Computed values

Calculations on L11 PtCu (No. 166) (relaxed using the r2SCAN functional) with r²SCAN + spin-orbit coupling yield a ρλ along the a axis at constant λ of 7.15 ×10⁻¹⁶ Ω m², a c-axis ρ₀λ figure of merit in the constant-mean-free-path approximation of 17.4 ×10⁻¹⁶ Ω m² and a product of bulk resistivity and electron mean free path ρ0λ (constant λ, conductivity averaged over directions) of 8.91 ×10⁻¹⁶ Ω m².

Calculations on L21 LuCu₂In with TASK (remark: not checked against measurements) yield a ρ₀λ product (constant mean free path approximation) of 13.9 ×10⁻¹⁶ Ω m².

With r²SCAN + spin-orbit coupling, we obtain for MgZn2-type ScRu₂ (remark: not checked against measurements) a ρλ along the a axis at constant λ of 14.3 ×10⁻¹⁶ Ω m², a c-axis ρ₀λ figure of merit in the constant-mean-free-path approximation of 6.83 ×10⁻¹⁶ Ω m² and an orientation-averaged ρ₀λ figure of merit in the constant-mean-free-path approximation of 10.5 ×10⁻¹⁶ Ω m².

With HSE06, we obtain for B2 TiOs (Pm-3m) (r2SCAN structure) a ρ₀λ product (constant mean free path approximation) of 34.1 ×10⁻¹⁶ Ω m².

With r²SCAN + spin-orbit coupling, we obtain for NiPd₂Te₂ (No. 72) (geometry optimized at the r²SCAN level, axis convention c < a < b) a ρλ along the a axis at constant λ of 18.8 ×10⁻¹⁶ Ω m², a ρ₀λ product along b (constant mean free path approximation) of 17.6 ×10⁻¹⁶ Ω m², a c-axis ρ₀λ figure of merit in the constant-mean-free-path approximation of 19.7 ×10⁻¹⁶ Ω m² and a product of bulk resistivity and electron mean free path ρ0λ (constant λ, conductivity averaged over directions) of 18.7 ×10⁻¹⁶ Ω m².

Calculations on Pd5Bi2 (C2/m) (r2SCAN structure, axes b < c < a) with r²SCAN yield a product of bulk resistivity and electron mean free path ρ0λ (constant λ, conductivity averaged over directions) of 18.6 ×10⁻¹⁶ Ω m².

With PBEsol, we obtain for LuPd2Si2 (I4/mmm) (r2SCAN structure) a ρλ along the a axis at constant λ of 14.2 ×10⁻¹⁶ Ω m², a c-axis ρ₀λ figure of merit in the constant-mean-free-path approximation of 7.46 ×10⁻¹⁶ Ω m² and a product of bulk resistivity and electron mean free path ρ0λ (constant λ, conductivity averaged over directions) of 10.9 ×10⁻¹⁶ Ω m².

With r²SCAN + spin-orbit coupling, we obtain for Zr₅SiSb₃ (No. 193) (relaxed using the r2SCAN functional) a ρλ along the a axis at constant λ of 37.4 ×10⁻¹⁶ Ω m², a c-axis ρ₀λ figure of merit in the constant-mean-free-path approximation of 21.0 ×10⁻¹⁶ Ω m² and a product of bulk resistivity and electron mean free path ρ0λ (constant λ, conductivity averaged over directions) of 29.7 ×10⁻¹⁶ Ω m².

Calculations on ZrNiAl-type ScRuSi (relaxed using the r2SCAN functional) with PBEsol yield a ρλ along the a axis at constant λ of 109 ×10⁻¹⁶ Ω m², a c-axis ρ₀λ figure of merit in the constant-mean-free-path approximation of 12.3 ×10⁻¹⁶ Ω m² and a product of bulk resistivity and electron mean free path ρ0λ (constant λ, conductivity averaged over directions) of 30.1 ×10⁻¹⁶ Ω m².

Calculations on Pd₅B₂ (No. 15) (relaxed using the r2SCAN functional, b the shortest axis and a the longest) with r²SCAN yield a product of bulk resistivity and electron mean free path ρ0λ (constant λ, conductivity averaged over directions) of 15.1 ×10⁻¹⁶ Ω m².

Calculations on Lu₂Ni₂In (No. 65) (geometry optimized at the r²SCAN level, axis convention c < a < b) with HSE06 yield a ρλ along the a axis at constant λ of 9.74 ×10⁻¹⁶ Ω m², a ρ₀λ product along b (constant mean free path approximation) of 27.8 ×10⁻¹⁶ Ω m², a c-axis ρ₀λ figure of merit in the constant-mean-free-path approximation of 11.3 ×10⁻¹⁶ Ω m² and a product of bulk resistivity and electron mean free path ρ0λ (constant λ, conductivity averaged over directions) of 13.2 ×10⁻¹⁶ Ω m².

With PBEsol, we obtain for Nb2CP (P63/mmc) (r2SCAN structure) a ρλ along the a axis at constant λ of 12.8 ×10⁻¹⁶ Ω m², a c-axis ρ₀λ figure of merit in the constant-mean-free-path approximation of 11.3 ×10⁻¹⁶ Ω m² and a product of bulk resistivity and electron mean free path ρ0λ (constant λ, conductivity averaged over directions) of 12.3 ×10⁻¹⁶ Ω m².

Calculations on L21 ScPd₂In (relaxed using the r2SCAN functional) with r²SCAN (remark: the lattice has imaginary phonons at 295 K in one or more functionals) yield a ρ₀λ product (constant mean free path approximation) of 9.97 ×10⁻¹⁶ Ω m².

Calculations on TaRuP (Pnma) (r2SCAN structure, axes b < a < c) with r²SCAN + spin-orbit coupling yield a ρλ along the a axis at constant λ of 36.8 ×10⁻¹⁶ Ω m², a ρ₀λ product along b (constant mean free path approximation) of 34.4 ×10⁻¹⁶ Ω m², a c-axis ρ₀λ figure of merit in the constant-mean-free-path approximation of 69.2 ×10⁻¹⁶ Ω m² and a product of bulk resistivity and electron mean free path ρ0λ (constant λ, conductivity averaged over directions) of 42.4 ×10⁻¹⁶ Ω m².

Calculations on ZrBi (Cmcm) (r2SCAN structure, axes a < b < c) with LAK yield a ρλ along the a axis at constant λ of 30.4 ×10⁻¹⁶ Ω m², a ρ₀λ product along b (constant mean free path approximation) of 39.8 ×10⁻¹⁶ Ω m², a c-axis ρ₀λ figure of merit in the constant-mean-free-path approximation of 24.9 ×10⁻¹⁶ Ω m² and a product of bulk resistivity and electron mean free path ρ0λ (constant λ, conductivity averaged over directions) of 30.6 ×10⁻¹⁶ Ω m².

Calculations on CaAl₂Ge₂ (No. 164) (relaxed using the r2SCAN functional) with PBEsol yield a ρλ along the a axis at constant λ of 57.8 ×10⁻¹⁶ Ω m², a c-axis ρ₀λ figure of merit in the constant-mean-free-path approximation of 120 ×10⁻¹⁶ Ω m² and a product of bulk resistivity and electron mean free path ρ0λ (constant λ, conductivity averaged over directions) of 69.8 ×10⁻¹⁶ Ω m².